DFT results

| formula | space group | case | lab value | theory | result |
|---|---|---|---|---|---|
| Na2ScInSe4 | P2/m | - | - | DFT (r2SCAN) | cell volume per atom 24 Å³ per atom |
| Rb2NbO3F | I4mm | - | - | hybrid DFT (HSE06) | calculated bandgap 3.0 eV |
| Ca2Ge(PO4)2·2H2O | P-1 | - | - | DFT (r2SCAN) | average atomic basin volume of calcium from Bader analysis 11.9 Å3; average atomic basin volume of germanium from Bader analysis 14.5 Å3; average atomic basin volume of hydrogen from Bader analysis 1.5 Å3; average atomic basin volume of phosphorus from Bader analysis 2.8 Å3; average atomic basin volume of oxygen from Bader analysis 15.1 Å3 |
| CaSn(PO4)2 | P-3 | - | - | DFT (r2SCAN) | EFG Vzz (Ca) 0.32 ×10²¹ V/m²; (Vxx − Vyy)/Vzz at the Ca site 0.00; Ca quadrupolar coupling magnitude 0.313 MHz; maximum calcium nuclear quadrupole resonance (NQR) frequency 0.067 MHz; EFG Vzz (Sn) -5.18 ×10²¹ V/m²; (Vxx − Vyy)/Vzz at the Sn site 0.00 |
| Cd2Ge2AsP3 | C2 | - | - | r2SCAN shifted to the HSE06 gap | long-wavelength refractive index 3.27; high-frequency dielectric constant 10.7; real refractive index (589 nm) 3.98; optical birefringence (λ → ∞) 0.026; birefringence Δn at 589 nm 0.076; absorption threshold for vertical transitions at α = 1 μm⁻¹ 1.57 eV |
| Na2MgHf2S6 | C2/m | - | - | DFT (r2SCAN) | EFG Vzz (Na) -0.32 ×10²¹ V/m²; (Vxx − Vyy)/Vzz at the Na site 0.05; Na quadrupolar coupling magnitude 0.797 MHz; maximum sodium nuclear quadrupole resonance (NQR) frequency 0.399 MHz; EFG Vzz (Mg) -0.45 ×10²¹ V/m²; (Vxx − Vyy)/Vzz at the Mg site 0.03 |
| Fr2TlCrF6 | Fm-3m | - | - | hybrid DFT (HSE06) | calculated minimum direct energy gap 5.54 eV; calculated band-gap energy (incl. SOC) 5.31 eV |
| NiMn5(PO4)6 | R3 | - | - | r2SCAN+U | G 63.8 GPa; Young's modulus of elasticity 158 GPa; Poisson ratio (ν) 0.24; crystallographic density Dx 3.56 g/cm3; bulk modulus 98.7 GPa; universal anisotropy index A^U 0.13 |
| Rb2MgCl4 | I4/mmm | - | - | r2SCAN+rVV10 | cell volume per atom 28 Å³ per atom |
| PbIn2Br8 | C2/c | - | - | r2SCAN+rVV10 | n(Br 4p) per atom summed over filled states 5.3; centre of gravity of the occupied Br 4p states with respect to the top of the valence band -1.46 eV |
| Ti2PdCu | P4/mmm | - | - | DFT (r2SCAN) | density of states at the Fermi level 0.78 per eV per atom |
| La4AgGa2 | R-3m | - | - | DFT (r2SCAN) | density of states at the Fermi level 1.00 per eV per atom |
| PuNi5 | P6/mmm | - | - | DFT (r2SCAN) | λ at the reflectance dip 690 nm; reflectivity at the bottom of the spectral dip 61 % |
| Cs4AcO4 | C2/m | - | - | r2SCAN+rVV10 | formation enthalpy -1.8 eV atom⁻¹ |
| YMg5 | P6/mmm | - | - | DFT (r2SCAN) | lightness (L*) 87; a* (CIELAB colour) 0.00; CIELAB b* 0.00; CIELAB chroma C* 0.00 |
| MgPd4Sb2 | P4/mmm | - | - | DFT (r2SCAN) | density of states at the Fermi energy including spin-orbit interaction 0.44 per eV per atom |
| Gd3Os4Ge13 | Pm-3n | Gd-155 Mossbauer data | - | DFT (r2SCAN) | isomer shift δ at the Gd site referred to a source embedded in SmPd3 0.56 mm/s; quadrupole coupling eQV_zz at the Gd site 8.71 mm/s; EFG Vzz (Gd) 19.8 ×10²¹ V/m²; (Vxx − Vyy)/Vzz at the Gd site 0.00 |
| C8H12FeKN8 | C2/c | - | - | r2SCAN+rVV10 | width of the fully spin-polarized energy window below the VBM 0.59 eV; fully spin-polarised energy range at the bottom of the conduction band 3.23 eV |
| Zr6FeAg2 | P-62m | - | - | DFT (r2SCAN) | n(Zr 4d) per atom summed over filled states 3.1; DOS-weighted average of E − EF over occupied Zr 4d states -1.50 eV; n(Fe 3d) per atom summed over filled states 6.9; DOS-weighted average of E − EF over occupied Fe 3d states -2.02 eV; n(Ag 4d) per atom summed over filled states 9.7; DOS-weighted average of E − EF over occupied Ag 4d states -5.29 eV |
| Y2CuGe2 | C2/m | - | - | DFT (r2SCAN) | maximum ρλ over the transport axes 42.4 ×10⁻¹⁶ Ω m²; current spin polarisation P 18 % |
| Ni4Pt4Cu | I4/mmm | - | - | DFT (r2SCAN) | unscreened free-carrier plasma energy ħω_p 5.35 eV; lowest bare plasma energy over all polarisations 5.08 eV; plasmonic quality factor −ε1/ε2 at 633 nm 0.68; absorptance averaged over the solar spectrum in the opaque limit 28 %; luminous transmittance T_lum for a 10 nm thin film 21 %; hyperbolic window width 0.00 eV |
| C18H14N2O5 | Cmc21 | - | - | r2SCAN+rVV10 | cell volume per atom 9 Å³ per atom |
| K6SrO4 | P63mc | - | - | DFT (r2SCAN) | electron DOS mass mde 0.53 m_e; effective density of states in the conduction band at 300 K 9.8e+18 cm^-3; spacing of the two lowest CBs 1.75 eV; valence-band hole effective mass 22 m_e; valence-band density-of-states effective mass 26 m_e; effective density of states in the valence band at 300 K 3.4e+21 cm^-3 |
| LaYIr2B2N2 | P4mm | - | - | DFT (r2SCAN) | imaginary part of the interband dielectric function at 3 eV 11; imaginary part of the interband dielectric function at 5 eV 8.9 |
| RbPuVCl6 | P-31c | - | - | r2SCAN+U+rVV10 | calculated minimum direct energy gap 1.11 eV; calculated band-gap energy (incl. SOC) 0.94 eV |
| SrY4S6 | Cmcm | - | - | DFT (r2SCAN) | EFG Vzz (Sr) 6.21 ×10²¹ V/m²; (Vxx − Vyy)/Vzz at the Sr site 0.32; Sr quadrupolar coupling magnitude 45.8 MHz; maximum strontium nuclear quadrupole resonance (NQR) frequency 7.57 MHz |
| Ti2RhSi2 | P4/mbm | - | - | DFT (r2SCAN) | maximum ρλ over the transport axes 58.8 ×10⁻¹⁶ Ω m² |
| NaZnVF6 | P-31c | - | - | r2SCAN+U | EFG Vzz (F) -6.25 ×10²¹ V/m²; (Vxx − Vyy)/Vzz at the F site 0.58 |
| LiCm(CN2)2 | P21/m | - | - | hybrid DFT (HSE06) | calculated minimum direct energy gap 4.46 eV; calculated band-gap energy (incl. SOC) 4.18 eV |
| PdF2-type NiF2 | - | - | NiF2 (P42/mnm): band gap 9.0 eV | r2SCAN+U | calculated bandgap 4.7 eV |
| K4AmO4 | C2/m | - | - | DFT (r2SCAN) | average atomic basin volume of potassium from Bader analysis 20.9 Å3; average atomic basin volume of americium from Bader analysis 16.9 Å3; average atomic basin volume of oxygen from Bader analysis 17.2 Å3 |
| BaZn2Al4 | Cmmm | - | - | DFT (r2SCAN) | EFG Vzz (Ba) 1.23 ×10²¹ V/m²; (Vxx − Vyy)/Vzz at the Ba site 0.37; Ba quadrupolar coupling magnitude 7.05 MHz; maximum barium nuclear quadrupole resonance (NQR) frequency 3.60 MHz |